Simulation summary

crystal, method, reactant C-O distance to the leaving group [angstrom], total Mayer-Wiberg bond order to the leaving ligand, "relaxed force constant of the cleaved bond, before cleavage [N/m]", "Q_Bader(L), L = leaving ligand, reactant geometry [e]", "vertical bond dissociation energy, electronic energy only [kJ mol⁻¹]"
gas-phase reaction COF2 → CF2 + O, PBE0-D3(BJ), 1.169, 1.90, 1536, -1.17, 689